DFT results

1. Ca3Al2Si3O12 garnet: r2SCAN, averaged at 300 K, over all directions mean hole effective mass mh* 6.92 m_0
2. zinc-blende CdS (F-43m): r2SCAN crystallographic density Dx 4.73 g cm⁻³, E_hull (compound itself excluded from the hull) -414 meV per atom, cohesive energy Ec 2.82 eV atom⁻¹; vs experiment: density = 4.82 g/cm³ (cubic); CdS (P63mc): cohesive energy = 538 kJ/mol (heats of formation)
3. Ga2Te5 (P4/mcc): r2SCAN+rVV10 volume 32.4 Å³ per atom
4. ScNbO4 (I41md): G0W0 with the Bethe-Salpeter equation (from r2SCAN) lowest zero-momentum exciton energy EX (G0W0/BSE) 3.90 eV, calculated excitonic binding energy entering the optical bandgap 0.65 eV